First-principles data

ordered GeSe$_{0.25}$S$_{0.75}$ (space group P$\bar{1}$, #2), at 300 kelvin by r²SCAN+rVV10 -> lattice thermal conductivity (a) 5.1 W/(m K), lattice thermal conductivity (b) 5.0 W/(m K), lattice thermal conductivity (c) 2.0 W/(m K)